Computed values

amorphous Ga-Zn-O with Ga:Zn = 1:1, O atom (bonded to 2 Ga and 1 Zn; 2.85 Å from the defect) at an O vacancy (charge 0; the missing O was bonded to 1 Ga and 2 Zn; nearest metals Ga at 1.4 Å, Zn at 1.5 Å, Zn at 1.8 Å, Ga at 3.3 Å and Ga at 3.4 Å) / DFT (r2SCAN) (remark: not checked against measurements; a learned potential made the glass; with the core hole its sign may differ) / O 1s binding energy shift without final-state effects, relative to the O average in the defect-free film: -0.18 eV / initial-state O 1s core-level binding energy shift relative to the same atom in the defect-free structure: 0.11 eV
amorphous In-Zn-O with In:Zn = 2:1, O atom (bonded to 1 In and 2 Zn; 3.65 Å from the defect) at an O vacancy (charge 0; the missing O was bonded to 3 In and 1 Zn; nearest metals Zn at 1.8 Å, In at 1.8 Å, In at 2.5 Å, In at 2.7 Å and Zn at 3.8 Å) / DFT (r2SCAN) (remark: not checked against measurements; a learned potential made the glass; with the core hole its sign may differ) / O 1s binding energy shift without final-state effects, relative to the O average in the defect-free film: -0.19 eV / initial-state O 1s core-level binding energy shift relative to the same atom in the defect-free structure: -0.24 eV
amorphous Ga-Zn-O with Ga:Zn = 5:1, O atom (bonded to 2 Ga and 1 Zn; 2.88 Å from the defect) at an O vacancy with one H 2.2 Å away (charge -1; as H on metal; the missing O was bonded to 2 Ga and 1 Zn; the metals nearest to the vacant site are Ga at 1.6 Å, Ga at 1.7 Å, Zn at 2.4 Å, Ga at 3.0 Å and Ga at 3.1 Å) / DFT (r2SCAN) (remark: not checked against measurements; a learned potential made the glass; metals trap two of the electrons; without the cell's charged background, about 0.2 eV higher per unit of positive charge; with the core hole its sign may differ) / O 1s binding energy shift without final-state effects, relative to the O average in the defect-free film: -0.01 eV / initial-state O 1s core-level binding energy shift relative to the same atom in the defect-free structure: 0.13 eV
amorphous InGaZnO_x (In/Ga/Zn molar ratio 5/1/6), O atom (bonded to 2 In and 2 Zn; 2.94 Å from the defect) at an O vacancy with one H 2.5 Å away (charge -1; as H on metal; the missing O was bonded to 3 In; the metals nearest to the vacant site are In at 1.9 Å, In at 2.2 Å, In at 2.4 Å, In at 2.5 Å and Ga at 3.6 Å) / DFT (r2SCAN) (remark: not checked against measurements; a learned potential made the glass; it may ionize in a larger cell; metals trap two of the electrons, and in HSE06 such forms are almost never as stable as charge +1; includes a lasting rearrangement of the glass; without the cell's charged background, about 0.2 eV higher per unit of positive charge; with the core hole its sign may differ) / O 1s binding energy shift without final-state effects, relative to the O average in the defect-free film: -0.15 eV / initial-state O 1s core-level binding energy shift relative to the same atom in the defect-free structure: -0.17 eV
amorphous InGaZnO_x (In/Ga/Zn molar ratio 2/1/1), O atom (bonded to 2 In, 1 Ga and 1 Zn; to 1 In, 1 Ga and 1 Zn without the defect; 2.86 Å from the defect) at an O vacancy with one H 2.6 Å away (charge -1; as H on metal; the missing O was bonded to 1 In, 1 Ga and 2 Zn; the metals nearest to the vacant site are Ga at 1.6 Å, In at 1.7 Å, Zn at 2.2 Å, Zn at 2.3 Å and Zn at 3.6 Å) / DFT (r2SCAN) (remark: not checked against measurements; a learned potential made the glass; metals trap two of the electrons, and in HSE06 such forms are almost never as stable as charge +1; without the cell's charged background, about 0.2 eV higher per unit of positive charge; with the core hole its sign may differ) / O 1s binding energy shift without final-state effects, relative to the O average in the defect-free film: -0.07 eV / initial-state O 1s core-level binding energy shift relative to the same atom in the defect-free structure: 0.06 eV
amorphous In-Ga-O with In:Ga = 3:1, O atom (neighbours Ga at 1.87 Å (which has 4 O), Ga at 1.94 Å (3 O), In at 2.21 Å (6 O); 3.27 Å from the defect) at an O vacancy (charge 0; the missing O was bonded to 2 In and 2 Ga; nearest metals Ga at 1.5 Å, Ga at 1.7 Å, In at 2.5 Å, In at 2.7 Å and In at 3.6 Å) / DFT (r2SCAN) (remark: not checked against measurements; a learned potential made the glass; with the core hole its sign may differ) / O 1s binding energy shift without final-state effects, relative to the O average in the defect-free film: 0.15 eV / initial-state O 1s core-level binding energy shift relative to the same atom in the defect-free structure: -0.28 eV
amorphous In-Ga-O with In:Ga = 2:1, O atom (bonded to 2 In and 1 Ga; 2.59 Å from the defect) at an O vacancy with one H 4.3 Å away (charge -1; as H on metal; the missing O was bonded to 2 In and 1 Ga; the metals nearest to the vacant site are In at 1.8 Å, In at 2.0 Å, In at 2.2 Å, In at 2.3 Å and In at 3.8 Å) / DFT (r2SCAN) (remark: not checked against measurements; a learned potential made the glass; it may ionize in a larger cell; metals trap two of the electrons, and in HSE06 such forms are almost never as stable as charge +1; without the cell's charged background, about 0.2 eV higher per unit of positive charge; with the core hole its sign may differ) / O 1s binding energy shift without final-state effects, relative to the O average in the defect-free film: -0.27 eV / initial-state O 1s core-level binding energy shift relative to the same atom in the defect-free structure: -0.24 eV
amorphous In-Ga-Zn oxide (In:Ga:Zn = 1:2:1), O atom (bonded to 1 In and 2 Ga; 2.17 Å from the defect) at interstitial H (charge -1; as H on metal; nearest metals In at 1.7 Å, Ga at 2.5 Å, Ga at 3.1 Å, Ga at 3.1 Å and In at 3.2 Å) / DFT (r2SCAN) (remark: not checked against measurements; a learned potential made the glass; usually not the lowest form at this charge; without the cell's charged background, about 0.2 eV higher per unit of positive charge; with the core hole its sign may differ) / O 1s binding energy shift without final-state effects, relative to the O average in the defect-free film: -0.16 eV / initial-state O 1s core-level binding energy shift relative to the same atom in the defect-free structure: -0.44 eV
glassy InGaZnO4, O atom (bonded to 3 Ga; 3.34 Å from the defect) at interstitial H (charge -1; as a hydroxyl; nearest metals Ga at 2.6 Å, Ga at 2.7 Å, In at 2.9 Å, Ga at 3.0 Å and Ga at 3.4 Å) / DFT (r2SCAN) (remark: not checked against measurements; a learned potential made the glass; metals trap two of the electrons, and in HSE06 such forms are almost never as stable as charge +1; includes a lasting rearrangement of the glass; without the cell's charged background, about 0.2 eV higher per unit of positive charge; with the core hole its sign may differ) / O 1s binding energy shift without final-state effects, relative to the O average in the defect-free film: 0.33 eV / initial-state O 1s core-level binding energy shift relative to the same atom in the defect-free structure: 0.28 eV
amorphous InGaZnO_x (In/Ga/Zn molar ratio 3/1/1), O atom (bonded to 2 In and 2 Zn; 2.86 Å from the defect) at an O vacancy with one H 3.6 Å away (charge -1; as H on metal; the missing O was bonded to 2 In and 1 Zn; the metals nearest to the vacant site are In at 1.6 Å, In at 2.1 Å, In at 2.2 Å, Zn at 2.6 Å and Zn at 3.1 Å) / DFT (r2SCAN) (remark: not checked against measurements; a learned potential made the glass; it may ionize in a larger cell; metals trap two of the electrons, and in HSE06 such forms are almost never as stable as charge +1; without the cell's charged background, about 0.2 eV higher per unit of positive charge; with the core hole its sign may differ) / O 1s binding energy shift without final-state effects, relative to the O average in the defect-free film: 0.63 eV / initial-state O 1s core-level binding energy shift relative to the same atom in the defect-free structure: 0.10 eV
amorphous Ga-Zn-O with Ga:Zn = 1:2, O atom (bonded to 2 Ga and 2 Zn; 3.70 Å from the defect) at an O vacancy (charge +2; the missing O was bonded to 1 Ga and 3 Zn; nearest metals Ga at 1.8 Å, Zn at 2.2 Å, Zn at 2.3 Å, Zn at 2.3 Å and Zn at 3.1 Å) / DFT (r2SCAN) (remark: not checked against measurements; a learned potential made the glass; without the cell's charged background, about 0.2 eV higher per unit of positive charge; with the core hole its sign may differ) / O 1s binding energy shift without final-state effects, relative to the O average in the defect-free film: 1.14 eV / initial-state O 1s core-level binding energy shift relative to the same atom in the defect-free structure: 0.30 eV
amorphous Ga-Zn-O with Ga:Zn = 2:1, O atom (bonded to 2 Ga and 1 Zn; 3.11 Å from the defect) at interstitial H (charge -1; as a hydroxyl; nearest metals Ga at 2.4 Å, Ga at 2.5 Å, Ga at 2.6 Å, Ga at 2.8 Å and Zn at 3.0 Å) / DFT (r2SCAN) (remark: not checked against measurements; a learned potential made the glass; metals trap two of the electrons; includes a lasting rearrangement of the glass; without the cell's charged background, about 0.2 eV higher per unit of positive charge; with the core hole its sign may differ) / O 1s binding energy shift without final-state effects, relative to the O average in the defect-free film: -0.12 eV / initial-state O 1s core-level binding energy shift relative to the same atom in the defect-free structure: 0.03 eV
amorphous In-Zn-O with In:Zn = 1:2, O atom (bonded to 2 In and 2 Zn; 2.69 Å from the defect) at interstitial H (charge -1; as a hydroxyl; nearest metals Zn at 2.2 Å, In at 2.5 Å, Zn at 2.5 Å, Zn at 2.6 Å and Zn at 2.7 Å) / DFT (r2SCAN) (remark: not checked against measurements; a learned potential made the glass; it may ionize in a larger cell; metals trap two of the electrons, and in HSE06 such forms are almost never as stable as charge +1; includes a lasting rearrangement of the glass; without the cell's charged background, about 0.2 eV higher per unit of positive charge; with the core hole its sign may differ) / O 1s binding energy shift without final-state effects, relative to the O average in the defect-free film: -0.21 eV / initial-state O 1s core-level binding energy shift relative to the same atom in the defect-free structure: -0.20 eV
amorphous In-Zn-O with In:Zn = 1:3, O atom (bonded to 2 In and 2 Zn; 3.21 Å from the defect) at an O vacancy with one H 2.2 Å away (charge -1; as H on metal; the missing O was bonded to 1 In and 3 Zn; the metals nearest to the vacant site are Zn at 1.6 Å, In at 1.9 Å, Zn at 2.1 Å, Zn at 2.2 Å and Zn at 3.2 Å) / DFT (r2SCAN) (remark: not checked against measurements; a learned potential made the glass; the structure isn't a minimum in HSE06; it may ionize in a larger cell; metals trap two of the electrons, and in HSE06 such forms are almost never as stable as charge +1; without the cell's charged background, about 0.2 eV higher per unit of positive charge; with the core hole its sign may differ) / O 1s binding energy shift without final-state effects, relative to the O average in the defect-free film: 0.01 eV / initial-state O 1s core-level binding energy shift relative to the same atom in the defect-free structure: -0.17 eV
amorphous Ga-Zn oxide (Ga:Zn = 1:5), O atom (bonded to 4 Zn; 2.90 Å from the defect) at interstitial H (charge -1; as a hydroxyl; nearest metals Zn at 2.2 Å, Zn at 2.3 Å, Zn at 2.3 Å, Zn at 2.4 Å and Zn at 2.5 Å) / DFT (r2SCAN) (remark: not checked against measurements; a learned potential made the glass; it may ionize in a larger cell; metals trap two of the electrons, and in HSE06 such forms are almost never as stable as charge +1; without the cell's charged background, about 0.2 eV higher per unit of positive charge; with the core hole its sign may differ) / O 1s binding energy shift without final-state effects, relative to the O average in the defect-free film: -0.54 eV / initial-state O 1s core-level binding energy shift relative to the same atom in the defect-free structure: -0.30 eV
amorphous In-Ga-O with In:Ga = 1:5, O atom (bonded to 3 Ga; 2.78 Å from the defect) at an O vacancy holding one H (charge -1; as H on metal; the missing O was bonded to 1 In and 2 Ga; nearest metals Ga at 1.7 Å, In at 1.9 Å, Ga at 2.1 Å, Ga at 3.1 Å and Ga at 3.6 Å) / DFT (r2SCAN) (remark: not checked against measurements; a learned potential made the glass; metals trap two of the electrons, and in HSE06 such forms are almost never as stable as charge +1; without the cell's charged background, about 0.2 eV higher per unit of positive charge; with the core hole its sign may differ) / O 1s binding energy shift without final-state effects, relative to the O average in the defect-free film: 0.16 eV / initial-state O 1s core-level binding energy shift relative to the same atom in the defect-free structure: -0.14 eV
amorphous In-Zn oxide (In:Zn = 1:5), O atom (bonded to 4 Zn; 2.64 Å from the defect) at an O vacancy with one H 3.5 Å away (charge -1; as H on metal; the missing O was bonded to 1 In and 3 Zn; the metals nearest to the vacant site are In at 1.6 Å, Zn at 1.9 Å, Zn at 2.6 Å, Zn at 2.6 Å and Zn at 3.0 Å) / DFT (r2SCAN) (remark: not checked against measurements; a learned potential made the glass; metals trap two of the electrons, and in HSE06 such forms are almost never as stable as charge +1; includes a lasting rearrangement of the glass; without the cell's charged background, about 0.2 eV higher per unit of positive charge; with the core hole its sign may differ) / O 1s binding energy shift without final-state effects, relative to the O average in the defect-free film: 0.03 eV / initial-state O 1s core-level binding energy shift relative to the same atom in the defect-free structure: -0.17 eV
amorphous InGaZnO_x (In/Ga/Zn molar ratio 1/3/6), O atom (bonded to 2 Ga and 1 Zn; 3.66 Å from the defect) at an O vacancy with one H 2.3 Å away (charge -1; as H on metal; the missing O was bonded to 1 Ga and 3 Zn; the metals nearest to the vacant site are Ga at 1.5 Å, Zn at 1.7 Å, Zn at 1.7 Å, Zn at 2.6 Å and In at 3.4 Å) / DFT (r2SCAN) (remark: not checked against measurements; a learned potential made the glass; metals trap two of the electrons, and in HSE06 such forms are almost never as stable as charge +1; without the cell's charged background, about 0.2 eV higher per unit of positive charge; with the core hole its sign may differ) / O 1s binding energy shift without final-state effects, relative to the O average in the defect-free film: 0.45 eV / initial-state O 1s core-level binding energy shift relative to the same atom in the defect-free structure: -0.02 eV
amorphous InGaZnO_x (In/Ga/Zn molar ratio 2/1/3), O atom (bonded to 2 In and 1 Ga; 2.82 Å from the defect) at an O vacancy holding two H (charge 0; as two H on metals; the missing O was bonded to 2 In and 2 Zn; nearest metals In at 2.2 Å, In at 2.2 Å, Zn at 2.4 Å, Zn at 3.1 Å and Zn at 3.1 Å) / DFT (r2SCAN) (remark: not checked against measurements; a learned potential made the glass; with the core hole its sign may differ) / O 1s binding energy shift without final-state effects, relative to the O average in the defect-free film: -0.13 eV / initial-state O 1s core-level binding energy shift relative to the same atom in the defect-free structure: 0.07 eV
amorphous InGaZnO_x (In/Ga/Zn molar ratio 4/1/1), O atom (bonded to 4 In; 3.28 Å from the defect) at an O vacancy holding one H (charge +1; as H on metal; the missing O was bonded to 4 In; nearest metals In at 2.1 Å, In at 2.2 Å, In at 2.3 Å, In at 2.8 Å and In at 3.8 Å) / DFT (r2SCAN) (remark: not checked against measurements; a learned potential made the glass; without the cell's charged background, about 0.2 eV higher per unit of positive charge; with the core hole its sign may differ) / O 1s binding energy shift without final-state effects, relative to the O average in the defect-free film: 0.28 eV / initial-state O 1s core-level binding energy shift relative to the same atom in the defect-free structure: 0.22 eV
amorphous In-Ga-Zn oxide (In:Ga:Zn = 2:1:2), O atom (bonded to 2 In and 1 Ga; to 2 In, 1 Ga and 1 Zn without the defect; 2.80 Å from the defect) at an O vacancy holding one H (charge +1; as H on metal; the missing O was bonded to 1 Ga and 3 Zn; nearest metals Zn at 2.0 Å, Zn at 2.2 Å, Ga at 2.3 Å, Zn at 2.7 Å and Zn at 3.3 Å) / DFT (r2SCAN) (remark: not checked against measurements; a learned potential made the glass; without the cell's charged background, about 0.2 eV higher per unit of positive charge; with the core hole its sign may differ) / O 1s binding energy shift without final-state effects, relative to the O average in the defect-free film: -0.67 eV / initial-state O 1s core-level binding energy shift relative to the same atom in the defect-free structure: -0.03 eV
amorphous InGaZnO_x (In/Ga/Zn molar ratio 1/3/2), O atom (neighbours Ga at 1.89 Å (which has 5 O), Zn at 1.99 Å (4 O), Zn at 1.99 Å (4 O), Zn at 2.00 Å (4 O)), non-defective cell, melt-quench realization 8 / DFT (r2SCAN) (remark: not checked against measurements; a learned potential made the glass) / O 1s binding energy shift without final-state effects, relative to the O average in the defect-free film: -0.17 eV
glassy Ga2O3, O atom (bonded to 3 Ga; 3.29 Å from the defect) at an O vacancy (charge +2; the missing O was bonded to 3 Ga; nearest metals Ga at 1.6 Å, Ga at 2.1 Å, Ga at 2.2 Å, Ga at 3.1 Å and Ga at 3.3 Å) / DFT (r2SCAN) (remark: not checked against measurements; a learned potential made the glass; includes a lasting rearrangement of the glass; without the cell's charged background, about 0.2 eV higher per unit of positive charge; with the core hole its sign may differ) / O 1s binding energy shift without final-state effects, relative to the O average in the defect-free film: 0.29 eV / initial-state O 1s core-level binding energy shift relative to the same atom in the defect-free structure: -0.27 eV
amorphous In-Ga-O with In:Ga = 1:1, O atom (bonded to 1 In and 2 Ga; 3.63 Å from the defect) at interstitial H (charge +1; as a hydroxyl; nearest metals Ga at 2.4 Å, Ga at 2.7 Å, In at 2.8 Å, In at 2.8 Å and In at 2.8 Å) / DFT (r2SCAN) (remark: not checked against measurements; a learned potential made the glass; without the cell's charged background, about 0.2 eV higher per unit of positive charge; with the core hole its sign may differ) / O 1s binding energy shift without final-state effects, relative to the O average in the defect-free film: -0.33 eV / initial-state O 1s core-level binding energy shift relative to the same atom in the defect-free structure: 0.15 eV